* Si(100) 2×1 with both atoms of every dimer bearing one H, and F in place of 0.8 H per nm², 1.18 nm² supercell: rev-vdW-DF2//r2SCAN+rVV10 (remark: r2SCAN+rVV10 missed its lab check on level shifts) ΔV_vac relative to the unmodified surface, referenced to the bulk-like potential in the slab interior 0.19 eV
* hydroxylated β-Ga2O3(010) surface (5.8 terminal OH nm⁻², 5.8 bridging OH nm⁻²) after substitution of Cl for 11.6 OH nm⁻², 1.37 nm² supercell: rev-vdW-DF2//r2SCAN+rVV10 (remark: a rebuilt layer, which a real surface needn't reach) ΔV_vac relative to the unmodified surface, referenced to the bulk-like potential in the slab interior 1.48 eV
* a-HfO2 surface after ligand exchange of 6.7 OH/nm² by Br, starting from 6.7 OH/nm², 1.20 nm² supercell: r2SCAN+rVV10 (remark: a rebuilt layer, which a real surface needn't reach; one patch of a glass that a learned potential made) ΔV_vac relative to the unmodified surface, referenced to the bulk-like potential in the slab interior 2.09 eV
* Cl-substituted β-Si3N4(0001) (rearranged, initially clean, 0.7 N replaced per nm², 3 Cl per replaced N), 1.50 nm² supercell: r2SCAN+rVV10 (remark: a rebuilt layer, which a real surface needn't reach) ΔV_vac relative to the unmodified surface, referenced to the bulk-like potential in the slab interior 0.17 eV
* initially bare Si0.5Ge0.5(100), with buckled dimers (p(2×2)), after adsorbing 3.3 F per nm², 1.23 nm² supercell: RPBE//r2SCAN+rVV10 (remark: one random arrangement of the alloy; r2SCAN+rVV10 missed its lab check on level shifts) ΔV_vac relative to the unmodified surface, referenced to the bulk-like potential in the slab interior 0.71 eV
* GaN(0001) surface with 3/4 ML OH and 1/4 ML H2O atop Ga, after substitution of Br for 5.7 OH per nm², 1.05 nm² supercell: RPBE//r2SCAN+rVV10 (remark: a rebuilt layer, which a real surface needn't reach; the polar slab has an unscreened field; the starting surface has a lower form) ΔV_vac relative to the unmodified surface, referenced to the bulk-like potential in the slab interior 0.73 eV
* HF/α-Al2O3(0001) adsorption system (7.3 molecules nm⁻², initially clean surface), 1.37 nm² supercell: r2SCAN+rVV10 (remark: a rebuilt layer, which a real surface needn't reach) ΔV_vac relative to the unmodified surface, referenced to the bulk-like potential in the slab interior 1.48 eV
* clean p(2×2)-reconstructed Ge(100) surface with asymmetric (buckled) dimers after uptake of 3.1 H atoms/nm², 1.28 nm² supercell: r2SCAN+rVV10 (remark: this method missed its lab check on level shifts) ΔV_vac relative to the unmodified surface, referenced to the bulk-like potential in the slab interior -0.06 eV
* initially bare AlN(10-10), after replacing 1.1 N per nm² by 3 Cl each, 0.93 nm² supercell: RPBE//r2SCAN+rVV10 ΔV_vac relative to the unmodified surface, referenced to the bulk-like potential in the slab interior 1.38 eV
* initially bare wurtzite ZnO(10-10), after adsorbing 0.7 HF per nm², 1.34 nm² cell: rev-vdW-DF2//r2SCAN+rVV10 ΔV_vac relative to the unmodified surface, referenced to the bulk-like potential in the slab interior 0.04 eV
* initially clean monoclinic ZrO2(-111) with 1.5 HBr per nm² adsorbed, 1.33 nm² supercell: HSE06//r2SCAN+rVV10 ΔV_vac relative to the unmodified surface, referenced to the bulk-like potential in the slab interior 0.31 eV
* originally adsorbate-free bixbyite In2O3(111) following oxygen-to-chlorine exchange (0.6 O removed per nm², 2 Cl added per O removed), 1.78 nm² supercell: rev-vdW-DF2//r2SCAN+rVV10 ΔV_vac relative to the unmodified surface, referenced to the bulk-like potential in the slab interior 0.21 eV
* initially bare rutile TiO2(110), after replacing 5.2 O per nm² by 2 Cl each, 1.15 nm² cell: r2SCAN+rVV10 (remark: a rebuilt layer, which a real surface needn't reach; sensitive to the slab's thickness) ΔV_vac relative to the unmodified surface, referenced to the bulk-like potential in the slab interior 1.10 eV
* (101) surface of α-cristobalite SiO2 at an initial F coverage of 4.9 nm⁻² and an added HF coverage of 3.7 nm⁻², 1.63 nm² supercell: HSE06//r2SCAN+rVV10 (remark: a rebuilt layer, which a real surface needn't reach) ΔV_vac relative to the unmodified surface, referenced to the bulk-like potential in the slab interior 0.18 eV
* a rearranged form of amorphous InGaZnO4 with OH, after adsorbing 3.4 HCl per nm², 1.16 nm² cell: HSE06//r2SCAN+rVV10 (remark: a rebuilt layer, which a real surface needn't reach; one patch of a glass that a learned potential made) ΔV_vac relative to the unmodified surface, referenced to the bulk-like potential in the slab interior 1.29 eV
* surface formed by adsorbing HCl on bare InP(110) at an areal density of 0.7 nm⁻², 1.47 nm² supercell: HSE06//r2SCAN+rVV10 (remark: r2SCAN+rVV10 missed its lab check on level shifts) ΔV_vac relative to the unmodified surface, referenced to the bulk-like potential in the slab interior 0.31 eV
* hydroxyl-covered MgO(111) with a starting bridging OH coverage of 13.1 nm⁻², after ligand exchange of 6.6 OH per nm² for Cl, 0.92 nm² supercell: r2SCAN+rVV10 ΔV_vac relative to the unmodified surface, referenced to the bulk-like potential in the slab interior 3.70 eV
* surface-fluorinated rutile-type SnO2(110) with initial F densities of 4.7 nm⁻² (terminal) and 4.7 nm⁻² (bridging), after HF adsorption to 4.7 nm⁻², 1.29 nm² supercell: RPBE//r2SCAN+rVV10 (remark: a rebuilt layer, which a real surface needn't reach; sensitive to the slab's thickness) ΔV_vac relative to the unmodified surface, referenced to the bulk-like potential in the slab interior -0.28 eV